DFT results

With r²SCAN, we obtain for the (001) TmCoSn surface [Pnma] (Tm-terminated, with Sn beneath) an isotropic surface stress f (tensile positive) of 0.5 N/m.
With r²SCAN+rVV10, we obtain for the (100) K2AuSb surface [Cmcm] (K-terminated, with AuSb beneath) an isotropic surface stress f (tensile positive) of 0.4 N/m.
With r²SCAN+rVV10, we obtain for the (011) surface of CsLuCdTe3 [Cmcm] (ending in Cd over Te) an isotropic surface stress f (tensile positive) of 0.2 N/m.
With r²SCAN, we obtain for the (100) ZrCuSi surface [Pnma] (terminated by half a plane of Zr, with half a plane of Zr and Cu beneath) an isotropic surface stress f (tensile positive) of 1.7 N/m.
With r²SCAN, we obtain for the (001) Na2Li2B2O5 surface [Cmcm] (terminated by half a plane of Na, with Li beneath) an isotropic surface stress f (tensile positive) of 0.4 N/m.
Calculations on the (10-12) surface of InMoO4 [P-3m1] (ending in O over O) with r²SCAN+U yield an isotropic surface stress f (tensile positive) of 0.2 N/m.
With r²SCAN, we obtain for the (0001) surface of Y2NS [R-3m] (ending in half a plane of S over Y) an isotropic surface stress f (tensile positive) of 0.5 N/m.
Calculations on the (100) In4Se3 surface [Pnnm] (In-terminated, with In and InSe beneath) with r²SCAN+rVV10 yield an isotropic surface stress f (tensile positive) of -0.2 N/m.
Calculations on the (111) antiperovskite Mn3PdN surface (terminated by half a plane of N, with Mn3Pd beneath) with r²SCAN yield an isotropic surface stress f (tensile positive) of 0.6 N/m.
With r²SCAN, we obtain for the (110) Mn2SnS4 surface [Cmmm] (terminated by half a plane of Mn, with 2 S beneath) an isotropic surface stress f (tensile positive) of -0.5 N/m.
With r²SCAN, we obtain for the (001) LuCu2Si2 surface [I4/mmm] (terminated by half a plane of Lu, with Si beneath) an isotropic surface stress f (tensile positive) of 1.1 N/m.
With r²SCAN, we obtain for the (100) Bi2WO6 surface [Aea2] (terminated by half a plane of O, with O, Bi, W, Bi, O and 4 O beneath) an isotropic surface stress f (tensile positive) of 0.3 N/m.